First-principles data

rVV10 gives CdCl2-type CoCl2 [R-3m] (+1.6% uniaxial strain along [11-20]) a lowest optical phonon at the zone centre (negative if imaginary) of 149.6 cm⁻¹.

DFT-r2SCAN predicts that Co2Zn2Ta2O9 [P-3c1] has a largest spin moment on one atom of 2.670 μB.

HSE06@PBE predicts that Pb2LaNbO6 [C2/m] has a calculated band gap of 3.02 eV.

DFT-r2SCAN gives ZrTiN2 [P4/mmm] a volume of 11.0 Å³ per atom.

DFT-r2SCAN gives Mn2Au5O6 [P-31m] a net moment of 0.00 μB per atom.

DFT (LDA) predicts that TaRuP2 [Pmm2] (at the lattice parameters of TaNbP2) (remark: doubtful) has a mean Fermi velocity of 3.292 10⁵ m/s.

WC predicts that MgCdZn4O6 [R3] has a volume of 12.4 Å³ per atom.

DFT-PBEsol predicts that a 2D sheet of In2BiSbSe3Te3 (at the lattice parameters of BiAs2SbSe3Te3) has a mean distance to the nearest neighbour of 2.815 Å, a height between the outermost atoms of 7.289 Å and a mean distance from the In site to its first shell of neighbours of 2.863 Å.